DFT results

compound  case  method  remark  log10 of the uptake rate on TiN(100) over that on SiO2 (250 °C)
bare TiN(100) versus amorphous SiO2 with 4.1 OH per nm²  initial uptake of MoOCl4 after the inhibitor (dimethylamino)trimethylsilane (100 Pa; a layer with a one-molecule gap in each cell wherever it stays), precursor at 10 Pa  transition-state theory on optB88-vdW//r2SCAN+rVV10 (no better than guessing on published processes)  r2SCAN+rVV10 missed its lab check on sticking probabilities; first steps on ideal surfaces, not a film's selectivity; one patch of a glass that a learned potential made; the slab has a lower form; this approach missed its lab check on selectivity  6.2